First-principles data

- tetragonal Ca2CdZn2Te5 in I-4m2: GGA-PBEsol harmonic mean of the directional hole effective masses 0.434 m_0
- tetragonal La5TiIn2N2 in I4/mmm: SevenNet-0 (machine-learned potential) (remark: without LO-TO splitting) highest-frequency Γ mode without LO–TO splitting 385 cm⁻¹
- cubic Cs6OTe2 in Fm-3m: LAK calculated energy band gap 1.92 eV
- HfSnGe2O8 in Cmm2: DFT-LDA (remark: doubtful: it includes the strain energy of another functional's geometry) ΔEf -2.48 eV atom⁻¹
- rhombohedral Y2Sc2AlN5 in R-3m: HSE (remark: without LO-TO splitting) highest-frequency Γ mode without LO–TO splitting 689 cm⁻¹
- orthorhombic AlAuOSe in Cmme: HSE (remark: without LO-TO splitting) highest-frequency Γ mode without LO–TO splitting 570 cm⁻¹
- tetragonal tantalum phosphide in I41md, under biaxial strain of -0.8% in the (001) plane: r²SCAN lowest q = 0 optical phonon frequency ν_opt (minus sign if imaginary) 143.3 cm⁻¹
- cubic LiLuNiSn in F-43m, under biaxial strain of +1% in the (001) plane: OFR2 volume per atom 16.5 Å³ per atom
- rhombohedral cesium nitrate in R32: HSE ΔEf -1.00 eV atom⁻¹ [experimental value: CsNO3 (P31): formation enthalpy = -506 kJ/mol, or -1.05 eV/atom (298 K)]
- tetragonal LiCuGa2S4 in I-42m: GGA-PBEsol calculated energy band gap 1.20 eV
- tetragonal VPd in P4/mmm: DFT-LDA volume per atom 13.3 Å³ per atom
- ZnAlPTe in R3m: PET-OMat-S (machine-learned potential) C44 23.96 GPa, Hill-averaged Poisson ratio 0.283, polycrystalline longitudinal elastic wave velocity vl 4.865 km s⁻¹, speed of sound (shear waves, polycrystal) 2.677 km s⁻¹, Debye temperature derived from elastic moduli 305.1 K
- monoclinic Ba2SrGa2O6 in C2/m: GGA-PBEsol volume per atom 17.0 Å³ per atom
- BeMg3S4 in I-42m: evGW0@r2SCAN calculated minimum direct band gap 5.378 eV
- rhombohedral EuOH in R-3m, under biaxial strain of -1.5% in the (0001) plane: GGA-PBEsol volume per atom 12.9 Å³ per atom
- Hg3Se2S in Cm: HSE volume per atom 28.3 Å³ per atom